DFT results

When NaOH·4H2O (C2) is calculated with r2SCAN+rVV10, the energy spacing of the two uppermost valence bands is 0.02 eV.